| formula | case | functional | remark | surface stress f along the 6.69 Å cell axis (f > 0 for tension) [N/m] | surface stress ⊥ 6.69 Å cell edge (+ tensile, − compressive) [N/m] | unsigned shear surface stress along the cell's 6.69 Å side [N/m] |
|---|---|---|---|---|---|---|
| a free-standing (-111) film of 5 cation layers cut from monoclinic (P21/c) HfO2 | with 4 × (O replaced by 2 F) on each face per 44 Å² cell | r2SCAN+rVV10 | not checked against measurements | -0.33 | -1.36 | 0.59 |